First-principles data

Compound & Symmetry & Case & Method & Strain along the (0001) plane normal [%] \\
\hline
Bi-I & - & -0.5% equibiaxial strain in (0001) & r²SCAN & 0.804 \\
ordered In0.25Ga0.75Te0.25Se0.75 & P3m1, trigonal & +3% equibiaxial strain in (0001) & PBE+D3(BJ) & -2.442 \\
CdCl2 & R-3m, rhombohedral & -1% equibiaxial strain in (0001) & PBE+D3(BJ) & 0.955 \\
Li2AgHF2 & P-3m1, trigonal & +3% equibiaxial strain in (0001) & GGA-PBEsol & -1.608 \\
Zr3Si3N8 & R3 & -1.2% biaxial strain in the (0001) plane & GGA-PBEsol & 0.638 \\
ordered Cd0.25Hg0.25Zn0.5Te & R3m, rhombohedral & +0.75% equibiaxial strain in (0001) & GGA-PBEsol & -0.542 \\
HfWN2 & P-6m2, hexagonal & +1.5% equibiaxial strain in (0001) & r²SCAN & -1.261 \\
GeBi4Te7 & P-3m1, trigonal & +3% equibiaxial strain in (0001) & rev-vdW-DF2 & -3.275 \\
MgZn6O7 & R3m, rhombohedral & +1% equibiaxial strain in (0001) & GGA-PBEsol & -0.838 \\
Hf2ZrS5Se & P3m1, trigonal & +1.5% equibiaxial strain in (0001) & r²SCAN+D3(BJ) & -0.663 \\
Zr2Ti2VN5 & R-3m & +0.8% biaxial strain in the (0001) plane & GGA-PBEsol & -0.692 \\
ordered HfS0.5Se1.5 & P-3m1, trigonal & -2% equibiaxial strain in (0001) & PBE+D3(BJ) & 0.774 \\